First-principles data

We ran r2SCAN+rVV10 on the etch step (*O)3SiF + HF(g) + H2O(g) → (*O)2SiF2 + *OH + H2O(g) (HF breaking the Si-O back bond, with H2O as the proton's relay) on amorphous SiO2 (4.1 OH/nm²) (at a site where one Si atom starts bonded to F at 1.59, O at 1.60, O at 1.62, O at 1.63 Å, 1.45 nm² cell) (remark: not checked against measurements; one patch of a glass that a learned potential made; one site of one small amorphous model; the reference surface relaxed to a lower form; the surface is metastable, as it has a lower form) and found that its E_coads of both molecules before reaction (negative if bound) is -1.34 eV, its net reaction energy including product desorption, relative to the separated reactants is -1.13 eV, its reaction energy from the separated reactants to the separated products, at the best site found is -1.66 eV and its energy of the adsorbed product state with respect to the separated reactants is -1.76 eV.